Simulation summary

SnGe₂Te₃ (space group P3m1) was studied in HSE06, where its theoretical band gap equals 0.63 eV.
Cs₂NaSbCl₆ double perovskite was studied in HSE06, where its theoretical least direct gap equals 4.07 eV.
PdPb (space group P63/mmc) (wavelength: 633, thickness: 10) was studied in PBEsol, where its chroma C* equals 11, its share of sunlight that a flat surface absorbs equals 26 %, its share of daylight that a film 10 nm thick passes equals 35 % and its width of the hyperbolic range of photon energy equals 0.00 eV.
Within PBEsol, harmonic, Tm₂CdGe₂ (space group P4/mbm) is found to have a top of the phonon spectrum by PBEsol of 250 cm⁻¹, a most imaginary phonon (negative, or 0 if there is none) by PBEsol of 0 cm⁻¹, a lowest optical phonon at Γ (negative if imaginary) by PBEsol of 50 cm⁻¹, a mean frequency of Ge's vibrations by PBEsol of 165 cm⁻¹, a root-mean-square displacement of Ge along one axis at 298 K by PBEsol of 0.078 Å and a root-mean-square displacement of Ge along one axis at 0 K by PBEsol of 0.0399 Å.
KAsP2O8 (space group P-3) (temperature: 300) was studied in Boltzmann equation in PET-MAD (on a structure that the potential relaxed and DFT didn't), where its mean lattice thermal conductivity at 300 K by the Boltzmann equation in a learned potential equals 3.50 W/(m K), its lattice thermal conductivity in its best direction at 300 K by the Boltzmann equation in a learned potential equals 4.80 W/(m K), its lattice thermal conductivity in its worst direction at 300 K by the Boltzmann equation in a learned potential equals 1.00 W/(m K), its ratio of the best direction's lattice thermal conductivity to the worst's at 300 K by the Boltzmann equation in a learned potential equals 4.76, its mean lattice thermal conductivity with one isotope of each element at 300 K by the Boltzmann equation in a learned potential equals 3.50 W/(m K) and its mean width of the phonons, as a share of their frequency, at 300 K by the Boltzmann equation in a learned potential equals 2.7 %.
KSn₂Ta₃O₁₀ (space group P4/mmm) was studied in r2SCAN, where its electrons' least distance to the next band, among the states near their edge equals 0.00 eV, its holes' least distance to the next band, among the states near their edge equals 0.36 eV, its distance from the electrons' edge to the other spin's equals 0.00 eV and its distance from the holes' edge to the other spin's equals 0.00 eV.
NiPdZn2 (space group Pmmm) was studied in r2SCAN, where its density equals 9.62 g/cm³, its energy above competing phases equals 20 meV/atom, its cohesive energy equals 3.33 eV/atom and its states at Fermi level equals 0.26 per eV per atom.
YAu3 (space group Pmmn) was studied in r2SCAN, where its share of sunlight that a flat surface absorbs equals 36 %, its plasmonic quality −ε1/ε2 at 633 nm equals 0.58, its reflectance at 633 nm equals 65 % and its transmittance of daylight through a film 10 nm thick equals 34 %.